Calculations on PbPrO (lead praseodymium oxide) (P4/nmm) with r2SCAN meta-GGA (remark: 4f moments left out) yield a net magnetic moment of 0.00 μB per atom.

Calculations on Si3O5S (C2/m) with r2SCAN+rVV10 yield a net magnetic moment of 0.00 μB per atom.

Calculations on Ta3MoS8 (tantalum molybdenum sulfide) (P63/mmc) with r2SCAN+rVV10 (remark: the magnetic order is undecided) yield a net magnetic moment of 0.00 μB per atom.

Calculations on Cu3P (copper phosphide) (I-43d) with r2SCAN meta-GGA yield a net magnetic moment of 0.00 μB per atom.

Calculations on Zr24N31 (zirconium nitride) (R3) with r2SCAN meta-GGA yield a net magnetic moment of 0.00 μB per atom.

Calculations on Zr6AlN (R-3) with r2SCAN meta-GGA yield a net magnetic moment of 0.00 μB per atom.

With r2SCAN meta-GGA, we obtain for TaMo5HTe8 (P-1) a net magnetic moment of 0.00 μB per atom.

Calculations on Sr2YPaO6 (strontium yttrium protactinium oxide) (P21/c) with r2SCAN meta-GGA yield a net magnetic moment of 0.00 μB per atom.

With r2SCAN+rVV10, we obtain for AgNbO3 (silver niobium oxide) (P4mm) a net magnetic moment of 0.00 μB per atom.

With r2SCAN meta-GGA, we obtain for Cs2BeSiTe4 (C2) a net magnetic moment of 0.00 μB per atom.

With r2SCAN meta-GGA, we obtain for cubic SrF2 (Fm-3m) a net magnetic moment of 0.00 μB per atom.

With r2SCAN+U, we obtain for Cu3Nb2O8 (copper niobium oxide) (P-1) a net magnetic moment of 0.00 μB per atom.

Calculations on CoFe7Mo12O48 (cobalt iron molybdenum oxide) (P1) with r2SCAN+U (remark: the magnetic order is undecided) yield a net magnetic moment of 0.07 μB per atom.

Calculations on Mg3Nb2O8 (magnesium niobium oxide) (C2/m) with r2SCAN meta-GGA yield a net magnetic moment of 0.00 μB per atom.

Calculations on Lu3Zr13C14 (Pm-3m) with r2SCAN meta-GGA yield a net magnetic moment of 0.00 μB per atom.

Calculations on the Lu-Pt-Zn-Sn compound Lu5Pt9ZnSn4 (I-4) with r2SCAN meta-GGA yield a net magnetic moment of 0.00 μB per atom.

Calculations on NaHoTi2O6 (sodium holmium titanium oxide) (P21/m) with r2SCAN meta-GGA (remark: 4f moments left out) yield a net magnetic moment of 0.00 μB per atom.

With r2SCAN+rVV10, we obtain for the Cs-Mg-Bi compound CsMgBi (Pnma) a net magnetic moment of 0.00 μB per atom.

Calculations on Zr2NTe2 (P-3m1) with r2SCAN meta-GGA yield a net magnetic moment of 0.00 μB per atom.

With r2SCAN meta-GGA, we obtain for Ta3C (tantalum carbide) (P63/mmc) a net magnetic moment of 0.00 μB per atom.

With r2SCAN meta-GGA, we obtain for In2SiO4F2 (Pnma) a net magnetic moment of 0.00 μB per atom.

Calculations on CaMgSn2N4 (calcium magnesium tin nitride) (R-3m) with r2SCAN+rVV10 yield a net magnetic moment of 0.00 μB per atom.

Calculations on TlSr5Zn12O18 (thallium strontium zinc oxide) (Pm) with HSEsol yield a net magnetic moment of 0.00 μB per atom.

With SCAN, we obtain for YMnSi (yttrium manganese silicide) (P4/nmm) a net magnetic moment of 0.00 μB per atom.